Calculated properties

Formula & System & Theory & Remark & Result \\
\hline
dimerized Si₀.₅Ge₀.₅(100) with OH at the Si end and H at the Ge end of each dimer, on alternating sides of the row & etch step (*Ge)(*GeH)(*Si)Si(OH) + H2O(g) → (*Ge)(*Si)Si(OH)2 + *GeH2 (H2O breaking the Si-Ge dimer bond), Si site with initial bond lengths Si–O 1.66 Å, Si–Si 2.36 Å, Si–Ge 2.40 and 2.46 Å, cleavage of the 2.46 Å bond, 1.22 nm² surface cell & HSE06-D3(BJ)//r2SCAN+rVV10 & not checked against measurements; one random arrangement of the alloy & adsorption energy before reaction (negative if bound) -0.62 eV; reaction energy (from the separated reactants to the product) -0.90 eV; reaction energy (from the separated reactants to the product, at the best site found) -0.96 eV \\
Si(111) with every top Si atom bearing a single F & etch step (*Si)3Si• + C2F6(g) → (*Si)3SiF + CF3(CF2)(g) (the dangling bond taking F from C2F6), lateral cell area of 1.15 nm² & rev-vdW-DF2//r2SCAN+rVV10 & not checked against measurements & adsorption energy before reaction (negative if bound) -0.20 eV; reaction energy (from the separated reactants to the separated products) -0.35 eV; reaction energy (from the separated reactants to the adsorbed products, before desorption) -0.49 eV; desorption energy of the gaseous product 0.14 eV \\
α-cristobalite SiO2(101) with 4.9 F per nm² & etch step (*O)SiF3 + F2(g) → *OF + SiF4(g) (F2 breaking the last Si-O back bond; once the site has reacted with 2 HF), 1.63 nm² cell & RPBE//r2SCAN+rVV10 & not checked against measurements & adsorption energy before reaction (negative if bound) 0.17 eV; reaction energy (from the separated reactants to the separated products) -1.34 eV \\
H-covered 3C-SiC(001)-2×1 & reaction CH3(g) + H* → CH4(g) (abstraction by a radical) at a surface Si atom, 1.52 nm² slab cell & HSE06-D3(BJ)//r2SCAN+rVV10 & not checked against measurements & adsorption energy before reaction (negative if bound) -0.18 eV; reaction energy (from the separated reactants to the separated products) -0.97 eV; reaction energy (from the separated reactants to the adsorbed products, before desorption) -1.10 eV; desorption energy of the gaseous product 0.13 eV \\
fluorinated (1̄11) surface of monoclinic HfO₂ with 18.3 F atoms per nm² & ligand transfer F* + GaCl3 → Cl* + GaFCl2, which hands Cl to a top Hf atom (originally bonded to 5 F and 3 O), lateral cell area of 1.31 nm² & RPBE//r2SCAN+rVV10 & not checked against measurements; the starting site has a lower form; the surface is metastable, as it has a lower form & adsorption energy before reaction (negative if bound) 0.41 eV \\
H-covered GaP(001), 2×2 reconstructed & reaction Zn(CH3)2(g) + H* → ZnCH3* + CH4(g) (exchange with a surface group; the molecule's C atom bonds to the surface group's H atom, and the rest of the molecule stays on the surface) at a surface P atom, 1 H/dimer, cell area 1.18 nm² & HSE06-D3(BJ)//r2SCAN+rVV10 & not checked against measurements & adsorption energy before reaction (negative if bound) -0.63 eV; reaction energy (from the separated reactants to the separated products) -1.27 eV; reaction energy (from the separated reactants to the adsorbed products, before desorption) -1.45 eV; desorption energy of the gaseous product 0.18 eV \\
adsorbate-free GaAs(001) with the c(4×4)α structure & reaction PH3(g) → PH2* + H* (dissociative adsorption; PH2 goes to the Ga atom and H to the As atom) at the two atoms of one dimer (bare Ga and bare As), mid-block dimer, 1.28 nm² periodic cell & rev-vdW-DF2//r2SCAN+rVV10 & not checked against measurements & adsorption energy before reaction (negative if bound) -0.63 eV; reaction energy (from the separated reactants to the product) -0.30 eV \\
hydroxylated MgO(111) with 13.1 μ-OH per nm² & reaction O-H* + Hf(NMe2)4 → O-Hf(NMe2)3* + HNMe2 (first ligand exchange), 0.91 nm² slab cell & RPBE//r2SCAN+rVV10 & not checked against measurements & adsorption energy before reaction (negative if bound) 1.48 eV; reaction energy (from the separated reactants to the separated products) -0.05 eV; reaction energy (from the separated reactants to the separated products, at the best site found) -0.12 eV; reaction energy (from the separated reactants to the adsorbed products, before desorption) 0.98 eV \\